First-principles data

We ran r²SCAN on Mg31O64Pd2Zr15 [Pm, #6] and found that its ρ is 3.87 g cm⁻³, its energy relative to the most stable decomposition products is 120 meV per atom and its cohesive energy of the solid is 5.99 eV per atom.

When Be2IrLi [Fm-3m, #225] is calculated with r²SCAN+rVV10, the magnetic moment per atom is 0.0 Bohr magnetons per atom.